First-principles data

Crystal	Case	Method	Remark	Result
NiAl(110) with 1.1 Cl per nm² on its terrace	etch step *AlCl2 + *Cl → AlCl3(g) (the Al is an adatom, and takes Cl from the terrace), 0.92 nm² supercell	rev-vdW-DF2//r²SCAN+rVV10	not checked against measurements; a higher saddle may lie on the way	activation barrier 0.17 eV; reverse barrier (from the adsorbed products) 0.14 eV; overall barrier (largest rise from any state to a later one, desorption included) 1.44 eV
4H-SiC (0001) surface with the remaining sites H-covered	reaction PH2* → PH* + H* (decomposition of an adsorbed fragment; the group's H moves to a surface Si atom that is two bonds from its site) at two neighbouring top atoms (Si-PH2 and bare Si), 0.98 nm² supercell	r²SCAN+rVV10	-	zero-point correction to the activation barrier -0.10 eV; zero-point correction to the reaction energy -0.02 eV